{"compound": "Hf2Nb3Ge4", "space_group": "P2_1/c", "method": "r2SCAN", "states at the Fermi level per eV per atom of its element (Hf 5d)": 0.41, "states at the Fermi level per eV per atom of its element (Nb 4d)": 0.58, "states at the Fermi level per eV per atom of its element (Ge 4s)": 0.007, "states at the Fermi level per eV per atom of its element (Ge 4p)": 0.085}